Hf5Hg4N4 in R-3m / r2SCAN / modulus of rigidity: 28 GPa / Young's modulus E: 78 GPa
ZrRu2 in Fd-3m / r2SCAN / ΔHf: -0.36 eV/atom